Simulation summary

hydrogen-terminated InN(0001) surface, reaction Al(CH3)3(g) + H* → Al(CH3)2* + CH4(g) (exchange with a surface group; the molecule's C atom bonds to the surface group's H atom, and the rest of the molecule stays on the surface) at a surface In atom, fractional H surface coverage 0.75, slab supercell with 1.30 nm² surface area per side
functional: r2SCAN+rVV10
remark: not checked against measurements; a carrier lies partly on the slab's underside
binding energy before reaction (negative if bound): -1.21 eV

reconstructed bare monoclinic ZrO2(001), recoil ejection of Zr from the surface, kick along the outward normal to the Zr atom, which has 5 Zr-O bonds to the surface and lies 0.92 Å below the highest atom, 1.07 nm² cell at 0 K, one trajectory after a recoil of 12.57 eV, the departing fragment being the kicked atoms with any ligands that hung on them, less any that have broken away
functional: r2SCAN molecular dynamics
remark: may be off, as the trajectory didn't conserve energy well
magnetic moment within the departing fragment's atomic spheres at 110.25 fs: 0.00 Bohr magnetons
magnetic moment within the departing fragment's atomic spheres at 140.15 fs: 0.00 Bohr magnetons
magnetic moment within the departing fragment's atomic spheres at 174.64 fs: 0.00 Bohr magnetons
magnetic moment within the departing fragment's atomic spheres at 220.82 fs: 0.00 Bohr magnetons

bixbyite O3Y2, native oxygen interstitial, spin magnetic moments of 1 and 0 μB in charge states -1 and -2, respectively
functional: HSE06
remark: one charge is never the lowest (negative U)
(-1/-2) level relative to the valence band maximum: 1.65 eV
(-1/-2) level's depth below the conduction band minimum: 4.00 eV

the reaction Co(CO)3(NO)* → Co(CO)2(NO)* + CO* on Si-terminated CoSi2(111) precovered with 8.1 H per nm², 1.12 nm² cell
functional: harmonic transition-state theory on optB88-vdW//rev-vdW-DF2
remark: the same calculation in rev-vdW-DF2 missed its lab check on clean surfaces' barriers; counts from the reactant's rearranged layer; the top may be too high, as its layer is in a higher form than the reactant's; any barrier to entering the layer is left out; may be too fast, as any rise to the separated fragments isn't counted
log10 of the reactive sticking coefficient at 300 °C, neglecting site blocking by the layer: -6.9

a-SiO2 slab carrying 1.4 free OH per nm² of surface, etch step (*O)3Si(OH) + HF(g) → (*O)3SiF + H2O(g) (HF replacing OH), Si site with initial Si-O bond lengths of 1.62, 1.64, 1.64 and 1.66 Å, cleavage of the 1.62 Å bond, 1.45 nm² surface cell
functional: r2SCAN+rVV10
remark: one patch of a glass that a learned potential made; one site of one small amorphous model; other bonds change too; the surface is metastable, as it has a lower form
zero-point energy term ΔZPE in the reaction barrier from the adsorbed state: -0.05 eV

reaction AlH(N(CH3)3)* → AlH* + N(CH3)3* on Al/Cu-terminated θ-CuAl2(101)
functional: RPBE//rev-vdW-DF2
remark: this method puts whole depositions too far uphill
reaction energy at infinite separation of the adsorbed species: 0.27 eV

N atom on Rh(111) precovered with 2.5 N,N′-dimethylacetamidinate (Me-amd) groups per nm², 1.57 nm² cell, Me-amd: N,N'-dimethylacetamidinate
functional: optB88-vdW//rev-vdW-DF2
remark: the same calculation in rev-vdW-DF2 missed its lab check on clean surfaces; the clean surface's cell may differ in width
ΔE_ads relative to the clean surface (positive = weaker adsorption): -0.03 eV

polar orthorhombic (Pca21) Hf0.5Zr0.5O2 with Ba on 6.25% of the cation sites and Ta on 12.5% of the cation sites, stress-free, one quasi-random Hf13Zr13Ta4Ba2O64 cell, uniform polarization reversal with oxygen crossing the cation planes, through Pbcm
functional: LDA
remark: the same calculation in r2SCAN+rVV10 missed its lab check; real films switch at far lower fields
intrinsic E_c from the steepest slope of the path (forward): 15.0 MV/cm
homogeneous-switching coercive field from the path's steepest slope, backward: 16.4 MV/cm

NH3-mediated In–O bond hydrolysis in In(OH)2(H2O)–OIn(OH)2(H2O) (In2O3 cluster model) in water, 3 additional explicit water molecules, 1 M etchant, hydrolysis
functional: ωB97M-V/C-PCM//B3LYP-D4
remark: this method missed its lab check; rough, as its top isn't a saddle; the metal has fewer neighbors than in many solids, so may react far more easily than its film; the metal may hold too few waters; ωB97M-V's barriers on metals are below measured ones; forms with a further bridge, which can be much lower, were left out
activation free energy at 25 °C (largest rise from the reactants or any earlier minimum): 44.8 kJ mol⁻¹
log10 of the pseudo-first-order Eyring rate constant per bond in s⁻¹ at 25 °C and 1 mol/L etchant: 4.9

B1 MgO, gallium-sodium pair (Ga_Mg–Na_Mg), charge -1, spin 1/2, about C2v symmetry, nucleus: O with 5 Mg at 2.03 to 2.10 Å and 1 Ga at 2.29 Å, 2.29 Å from the atom with the most spin, mean of 2 alike
functional: r2SCAN on HSE06 geometries
remark: this charge is never the stable one; in a test radical the isotropic part was over 25% off the all-electron value
¹⁷O hyperfine coupling (A_xx + A_yy + A_zz)/3: -121 MHz
electron–nuclear dipolar coupling constant T for ¹⁷O (A∥ = A_iso + 2T): -10.7 MHz

hydroxylated (0001) surface of wurtzite ZnO with 5.6 bridging OH groups per nm², surface Zn atom (bonded to 4 O; 1.2 Å below the adsorbate-free surface's top heavy atom; one of 4 alike) beside reacted Si2Cl6 (split into Cl5Si2 (on O) and Cl (on Zn)), adsorbate coverage of 0.92 per nm²
functional: HSE06 ΔSCF on r2SCAN+rVV10 geometries
remark: its lab check passed, but had no case like this; the slab has an unscreened polarization field; the slab's own field lowers the top's lines by roughly 0.2 eV against the substrate's; other products may be lower
Zn 2p3/2 core-level shift with respect to the substrate line: 0.44 eV

a single W adatom on Ta(110) with Zr in a quarter of its top layer
functional: RPBE
remark: the same calculation in r2SCAN+rVV10 missed its lab check on metal adatoms; the added element's arrangement is assumed
E_ads (vs. isolated atom, negative = bound): -6.178 eV

amorphous In-Ga-Zn-O (In:Ga:Zn = 10:1:1), O atom (bonded to 3 In; 3.05 Å from the defect) at an O vacancy holding one H (charge -1; as H on metal; the missing O was bonded to 3 In and 1 Ga; nearest metals In at 1.8 Å, Ga at 1.9 Å, In at 2.4 Å, In at 2.8 Å and In at 3.4 Å)
functional: r2SCAN
remark: such values missed their lab check; a learned potential made the glass; it may ionize in a larger cell; metals trap two of the electrons, and in HSE06 such forms are almost never as stable as charge +1
¹⁷O QCC (C_Q): 4.37 MHz
quadrupole asymmetry parameter η: 0.67

reaction Zr(MeCp)2* + H* → Zr(MeCp)* + MeCpH* on Al-terminated D023-ZrAl3(110), MeCpH: 1-methylcyclopentadiene
functional: harmonic transition-state theory on optB88-vdW//rev-vdW-DF2
remark: the same calculation in rev-vdW-DF2 missed its lab check on barriers; the saddle is only one stage's, and another may be higher; DFT didn't follow the whole path; an earlier saddle may be higher
log10(k_f/s⁻¹) at 200 °C, per site at unit coverages: 4.5
log10(k_f/s⁻¹) at 300 °C, per site at unit coverages: 6.0
log10(k_f/s⁻¹) at 400 °C, per site at unit coverages: 7.0
log10 of the reverse rate coefficient in s⁻¹ per surface site at 300 °C, for unit coverages of the reacting species: 6.0

NTi2 (space group P42/mnm, tetragonal), vacancy-assisted rhodium migration, Ti-site substitutional–vacancy pair, vacancy also on the Ti site
functional: optB86b-vdW on r2SCAN geometries
remark: not checked against measurements
binding energy of the solute–vacancy pair (positive values mean binding): 0.53 eV

In-Ga-O in the amorphous phase (In:Ga at. ratio 2:1), O atom (bonded to 3 In and 1 Ga; 3.19 Å from the defect) at an O vacancy (charge +2; the missing O was bonded to 2 In and 1 Ga; nearest metals In at 2.0 Å, In at 2.1 Å, Ga at 2.4 Å, In at 2.9 Å and Ga at 3.4 Å)
functional: LAK on r2SCAN geometries
remark: such values missed their lab check; a learned potential made the glass; includes a lasting rearrangement of the glass
¹⁷O QCC (C_Q): -3.18 MHz

the gas-phase protolysis Ta(CH3O)5 + N2H4 → Ta(NH2NH)(CH3O)4 + CH3OH
functional: PW6B95-D3(BJ)//ωB97X-D3(BJ)
remark: the same calculation in ωB97M-V missed its lab check on transition metals' reaction enthalpies
heat of reaction ΔH at 298 K: 30.6 kJ mol⁻¹

H in place of one Al atom 2.1 Å below the Al/Ru-terminated RuAl(110) surface, H sits at the side of the vacancy, whose formation is included
functional: rev-vdW-DF2
remark: metastable, as a structure with a displaced host atom lies over 1 eV lower
H height above the topmost atoms of the clean surface: -1.75 angstrom
deviation of the hydrogen atom from the regular lattice position: 1.11 angstrom
distance from the hydrogen atom to its nearest ruthenium neighbor: 1.70 angstrom
distance from the hydrogen atom to its nearest aluminum neighbor: 2.12 angstrom
Bader net atomic charge Q(H): -0.15 e
largest shift in a host atom's position: 0.58 angstrom

amorphous Ga2O3 (a-Ga2O3), O atom (bonded to 3 Ga; 2.38 Å from the defect) at interstitial H (charge +1; as a hydroxyl; nearest metals Ga at 2.3 Å, Ga at 2.4 Å, Ga at 2.4 Å, Ga at 2.5 Å and Ga at 2.9 Å)
functional: r2SCAN
remark: such values missed their lab check; a learned potential made the glass
¹⁷O QCC (C_Q): 4.81 MHz
quadrupole asymmetry parameter η: 0.59

InGaZnO4 (space group P2/m), Li on Zn's site next to Li on Zn's site, with its cations ordered, net spin 1 μB at charge -1 and 0 μB at charge -2
functional: HISS
remark: the pair isn't bound at some charges
ΔQ (-1/-2): 4.75 amu^½ Å
ΔR_max between charge states -1 and -2: 0.35 angstrom

β-Si3N4(10-10) (NH2: 4.5 nm⁻², NH: 4.5 nm⁻²), band of the free N-H stretch of hydrogen-bonded NH2 bonded to Hf and Si (one mode per cell) at the reacting site after the step N-H* + Hf(NMe2)4 → N-Hf(NMe2)3* + HNMe2, cell area 1.3 nm²
functional: rev-vdW-DF2
remark: the product may have lower forms
d_avg of the bonds involved in the stretching mode: 1.029 angstrom

wurtzite GaN (space group P63mc, hexagonal), scandium-vacancy pair (Sc_Ga–V_N), charge +2, spin 1/2, about Cs symmetry, nucleus: Ga with 4 N at 1.93 to 2.00 Å, 5.52 Å from the atom with the most spin, mean of 2 alike
functional: DD-PBE0 on HSE06 geometries
⁶⁹Ga quadrupole coupling constant: 15.2 MHz
local spin population from Voronoi analysis: 0.005 electrons

Hf0.5Zr0.5O2:Sr (Pca2₁, 3.12% cation-site substitution, 1.56% of O sites vacant for charge balance), epitaxial constraint: polar phase (111), biaxial strain -3%, orientation of lowest energy for this phase, 1 SQS, Zr16Hf15SrO63
functional: r2SCAN+rVV10
ECN of Sr: 6.3
average bond distance of Sr to its bonded neighbors: 2.417 angstrom
ECN of Hf: 6.6
average bond distance of Hf to its bonded neighbors: 2.106 angstrom
ECN of Zr: 6.7
average bond distance of Zr to its bonded neighbors: 2.122 angstrom

bare, unpassivated (111) Cu2O, reacted CF3COOH (split into C2F3O2 (on Cu) and H (on O)), adsorbate coverage of 0.81 per nm²
functional: r2SCAN on r2SCAN+rVV10 geometries
remark: another termination may be more stable; the surface is metastable, as it has a lower form; includes a rearrangement of the slab; other products may be lower
change in vacuum level on adsorption (after minus before): 0.51 eV